Calculated properties

crystal	space group	system	theory	remark	average DOS within approximately ±0.4 eV of the Fermi level [states/eV per atom]
tantalum nickel silicide Ta₃Ni₂Si	Fd-3m, No. 227	at 5 gigapascals	PBEsol	doubtful: the average over energy may be far from the value at the Fermi level itself, and can even change the other way	0.830